Simulation summary

At the rVV10 level, NiPtO4 (space group P-3m1) (3 + 3 superlattice) (remark: doubtful: the gap is so narrow that the bands may be inverted) shows an effective mass of electrons of 1.23 m₀.
At the HSE level, RbKNb2O6 (space group Amm2) (2 + 2 superlattice) shows an effective mass of electrons of 0.58 m₀.
At the TM level, Au₂Li₂SeS (space group C2/m) ((2,2) superlattice) shows an effective mass of electrons of 0.43 m₀.
At the mBJ level, K₆OSe₂ (space group P3̄m1) shows an effective mass of electrons of 0.43 m₀.